| compound | symmetry | case | method | result |
|---|---|---|---|---|
| tetragonal Mn₂GeAl | P4/mmm | - | GGA-PBEsol | elastic constant C12 159.7 GPa; elastic constant C13 165.4 GPa; elastic constant C33 207.3 GPa; elastic constant C44 105.5 GPa; largest spin moment on one atom 1.300 μB; Poisson's ratio (Hill average) 0.345 |
| rhombohedral RhCs₃F₆ | R3̄ | - | GGA-PBEsol | volume 21.0 Å³/atom |
| NbTa2SiC4 | P3m1 | - | HSE | elastic constant C33 357.7 GPa; elastic constant C44 67.24 GPa; Poisson's ratio (Hill average) 0.319; longitudinal speed of sound in a polycrystal 6.349 km/s; transverse speed of sound in a polycrystal 3.276 km/s; elastic Debye temperature 464.1 K |
| rhombohedral Al₄GaP₄As | R3m | - | PET-OMAD-S (machine-learned potential) | bulk modulus 79 GPa |
| trigonal Pb₂SeTe | P3m1 | - | MACE-MPA-0 (machine-learned potential) | formation energy -0.38 eV/atom |
| La2Ir3CuGa4 | P-4m2 | +2% biaxial strain in the (110) plane | rev-vdW-DF2 | density of states within about 0.2 eV of the Fermi level 0.693 states/eV per atom |
| orthorhombic Al₃NiPt₂Zr₂Hf | Imm2 | - | r²SCAN | density of states within about 0.4 eV of the Fermi level 0.405 states/eV per atom |
| hexagonal GaAlNp | P6/mmm | - | PBEsol+SOC | density of states within about 0.4 eV of the Fermi level 1.379 states/eV per atom; largest spin moment on one atom 3.195 μB; largest orbital moment on one atom, in size 2.487 μB |